1. Ga₄O₈V (space group C2/m, monoclinic): r2SCAN+DMFT on the frontier bands at 600 K z component of the instantaneous local moment in frontier-band DMFT 1 μ_B
2. Cs2V5O13 (space group I4mm): r2SCAN+DMFT on the frontier bands at 600 K z component of the instantaneous local moment in frontier-band DMFT 1 μ_B
3. O₅Ru₂ (space group C2/c, monoclinic), u: 3.3, j: 0.33, bands: r2scan, kelvin: 600: r2SCAN+DMFT on the frontier bands at 600 K with U = 3.3 eV and J = 0.33 eV z component of the instantaneous local moment in frontier-band DMFT 2.83 μ_B
4. HoVO3 (space group Pnma): r2SCAN+DMFT on the frontier bands at 600 K (remark: 4f moments left out) z component of the instantaneous local moment in frontier-band DMFT 1.99 μ_B